First-principles data

| Formula | Space group | Method | Result |
|---|---|---|---|
| monoclinic Zr2Ru4Ga3 | C2/m | DFT-r2SCAN | Zr 4d PDOS per atom integrated over occupied states 2.9; Zr 4d-band center vs. E_F (occupied states) -2.94 eV; Ru 4d PDOS per atom integrated over occupied states 7.4; Ru 4d-band center vs. E_F (occupied states) -2.56 eV; Ga 4s PDOS per atom integrated over occupied states 1.0; Ga 4s-band center vs. E_F (occupied states) -7.51 eV |
| cubic Ba3BiI3 | Pm-3m | r2SCAN+rVV10 | Ba 5p PDOS per atom integrated over occupied states 6.0; centroid of the occupied Ba 5p PDOS (E_VBM = 0) -14.00 eV; Bi 6s PDOS per atom integrated over occupied states 1.8; centroid of the occupied Bi 6s PDOS (E_VBM = 0) -9.40 eV; Bi 6p PDOS per atom integrated over occupied states 5.0; centroid of the occupied Bi 6p PDOS (E_VBM = 0) -0.89 eV |
| tetragonal LaAg2Si2 | P4/nmm | DFT-r2SCAN | La 5d PDOS per atom integrated over occupied states 2.2; La 5d-band center vs. E_F (occupied states) -2.51 eV; La 4f PDOS per atom integrated over occupied states 0.2; La 4f-band center vs. E_F (occupied states) -1.77 eV; Ag 4d PDOS per atom integrated over occupied states 9.7; Ag 4d-band center vs. E_F (occupied states) -5.65 eV |
| TlInMo2O8 | Pnma | DFT-r2SCAN | Tl 6s PDOS per atom integrated over occupied states 1.9; centroid of the occupied Tl 6s PDOS (E_VBM = 0) -1.80 eV; Tl 6p PDOS per atom integrated over occupied states 0.4; centroid of the occupied Tl 6p PDOS (E_VBM = 0) -2.26 eV; In 5s PDOS per atom integrated over occupied states 0.5; centroid of the occupied In 5s PDOS (E_VBM = 0) -5.37 eV |
| tetragonal ScWRu2 | P4/mmm | DFT-r2SCAN | Sc 3d PDOS per atom integrated over occupied states 1.9; Sc 3d-band center vs. E_F (occupied states) -2.84 eV; W 5d PDOS per atom integrated over occupied states 4.7; W 5d-band center vs. E_F (occupied states) -3.76 eV; Ru 4d PDOS per atom integrated over occupied states 7.3; Ru 4d-band center vs. E_F (occupied states) -3.31 eV |
| Y3Ag3SnSe8 | R-3m | r2SCAN+rVV10 | Ag 4d PDOS per atom integrated over occupied states 9.9; Ag 4d-band center vs. E_F (occupied states) -3.11 eV; Y 4d PDOS per atom integrated over occupied states 1.7; Sn 5s PDOS per atom integrated over occupied states 1.3; Sn 5s-band center vs. E_F (occupied states) -7.76 eV; Sn 5p PDOS per atom integrated over occupied states 2.0 |
| C7H13CoN12 | P-1 | r2SCAN+rVV10 | Co 3d PDOS per atom integrated over occupied states 7.4; centroid of the occupied Co 3d PDOS (E_VBM = 0) -1.39 eV; C 2p PDOS per atom integrated over occupied states 2.9; centroid of the occupied C 2p PDOS (E_VBM = 0) -5.67 eV; N 2p PDOS per atom integrated over occupied states 3.4; centroid of the occupied N 2p PDOS (E_VBM = 0) -5.11 eV |
| monoclinic Y2Zr3Ga4 | P21/c | DFT-r2SCAN | Y 4d PDOS per atom integrated over occupied states 2.0; Y 4d-band center vs. E_F (occupied states) -1.59 eV; Zr 4d PDOS per atom integrated over occupied states 2.9; Zr 4d-band center vs. E_F (occupied states) -1.45 eV; Ga 4s PDOS per atom integrated over occupied states 1.1; Ga 4s-band center vs. E_F (occupied states) -6.29 eV |
| monoclinic Ta4V2Ge3C3 | C2/c | DFT-r2SCAN | Ge 4p PDOS per atom integrated over occupied states 2.9; Ge 4p-band center vs. E_F (occupied states) -3.72 eV; C 2p PDOS per atom integrated over occupied states 3.3; C 2p-band center vs. E_F (occupied states) -5.03 eV |
| monoclinic Ra2CaUO6 | C2/m | DFT-r2SCAN | U 6d PDOS per atom integrated over occupied states 1.9; centroid of the occupied U 6d PDOS (E_VBM = 0) -2.74 eV; U 5f PDOS per atom integrated over occupied states 2.5; centroid of the occupied U 5f PDOS (E_VBM = 0) -1.60 eV; O 2p PDOS per atom integrated over occupied states 4.9; centroid of the occupied O 2p PDOS (E_VBM = 0) -1.60 eV |
| Ni3B | P21/m | DFT-r2SCAN | Ni 3d PDOS per atom integrated over occupied states 8.8; Ni 3d-band center vs. E_F (occupied states) -2.09 eV; B 2p PDOS per atom integrated over occupied states 2.7; B 2p-band center vs. E_F (occupied states) -4.86 eV |
| tetragonal MgHfZrCu | P4mm | DFT-r2SCAN | Hf 5d PDOS per atom integrated over occupied states 3.1; Hf 5d-band center vs. E_F (occupied states) -1.97 eV; Zr 4d PDOS per atom integrated over occupied states 3.2; Zr 4d-band center vs. E_F (occupied states) -1.42 eV; Cu 3d PDOS per atom integrated over occupied states 9.7; Cu 3d-band center vs. E_F (occupied states) -3.42 eV |
| NaPr3Ge4O13 | P-1 | DFT-r2SCAN | Pr 5d PDOS per atom integrated over occupied states 1.1; centroid of the occupied Pr 5d PDOS (E_VBM = 0) -2.44 eV; Ge 4s PDOS per atom integrated over occupied states 0.6; centroid of the occupied Ge 4s PDOS (E_VBM = 0) -6.81 eV; Ge 4p PDOS per atom integrated over occupied states 1.0; centroid of the occupied Ge 4p PDOS (E_VBM = 0) -3.75 eV |
| monoclinic Sm2(Se2O5)2(SeO3) | P21/c | r2SCAN+rVV10 | Sm 5d PDOS per atom integrated over occupied states 1.2; centroid of the occupied Sm 5d PDOS (E_VBM = 0) -3.32 eV; Se 4p PDOS per atom integrated over occupied states 2.1; centroid of the occupied Se 4p PDOS (E_VBM = 0) -4.74 eV; O 2p PDOS per atom integrated over occupied states 4.8; centroid of the occupied O 2p PDOS (E_VBM = 0) -2.60 eV |
| rhombohedral CaNiRh2Ga4 | R-3m | DFT-r2SCAN | Ga 4p PDOS per atom integrated over occupied states 2.2; Ga 4p-band center vs. E_F (occupied states) -3.58 eV |
| C13H19N3S2 | P-1 | r2SCAN+rVV10 | C 2p PDOS per atom integrated over occupied states 2.8; centroid of the occupied C 2p PDOS (E_VBM = 0) -5.65 eV; H 1s PDOS per atom integrated over occupied states 0.6; centroid of the occupied H 1s PDOS (E_VBM = 0) -5.99 eV; N 2p PDOS per atom integrated over occupied states 3.2; centroid of the occupied N 2p PDOS (E_VBM = 0) -5.60 eV |
| orthorhombic Ti3MoAu | Cmcm | DFT-r2SCAN | Ti 3d PDOS per atom integrated over occupied states 2.9; Ti 3d-band center vs. E_F (occupied states) -1.43 eV; Mo 4d PDOS per atom integrated over occupied states 5.7; Mo 4d-band center vs. E_F (occupied states) -1.65 eV; Au 5d PDOS per atom integrated over occupied states 9.4; Au 5d-band center vs. E_F (occupied states) -5.88 eV |
| orthorhombic Ca2Pt8Si | Amm2 | DFT-r2SCAN | Pt 5d PDOS per atom integrated over occupied states 9.1; Pt 5d-band center vs. E_F (occupied states) -3.19 eV; Si 3p PDOS per atom integrated over occupied states 2.8; Si 3p-band center vs. E_F (occupied states) -4.30 eV |
| monoclinic C13H11N3O5 | P21 | r2SCAN+rVV10 | N 2p PDOS per atom integrated over occupied states 2.8; centroid of the occupied N 2p PDOS (E_VBM = 0) -5.56 eV |
| Zr6Zn5Ga | Immm | DFT-r2SCAN | Ga 4p PDOS per atom integrated over occupied states 2.7; Ga 4p-band center vs. E_F (occupied states) -2.69 eV |
| Mg4Ir2InSn | P-6m2 | DFT-r2SCAN | Ir 5d PDOS per atom integrated over occupied states 8.5; Ir 5d-band center vs. E_F (occupied states) -2.42 eV; In 5s PDOS per atom integrated over occupied states 1.4; In 5s-band center vs. E_F (occupied states) -6.03 eV; In 5p PDOS per atom integrated over occupied states 2.8; In 5p-band center vs. E_F (occupied states) -2.99 eV |
| Ca2Zn | I4/mmm | DFT-r2SCAN | Zn 3d PDOS per atom integrated over occupied states 10; Zn 3d-band center vs. E_F (occupied states) -7.15 eV |
| tetragonal BaY2MnS5 | I4/mcm | DFT-r2SCAN | Ba 5p PDOS per atom integrated over occupied states 6.0; centroid of the occupied Ba 5p PDOS (E_VBM = 0) -12.55 eV; Y 4d PDOS per atom integrated over occupied states 1.8; Mn 3d PDOS per atom integrated over occupied states 5.4; centroid of the occupied Mn 3d PDOS (E_VBM = 0) -2.59 eV; S 3p PDOS per atom integrated over occupied states 5.0 |
| tetragonal Heusler Rh2FeSb | - | DFT-r2SCAN | Rh 4d PDOS per atom integrated over occupied states 8.5; Rh 4d-band center vs. E_F (occupied states) -2.95 eV; Fe 3d PDOS per atom integrated over occupied states 6.6; Fe 3d-band center vs. E_F (occupied states) -3.47 eV; Sb 5s PDOS per atom integrated over occupied states 1.5; Sb 5s-band center vs. E_F (occupied states) -11.23 eV |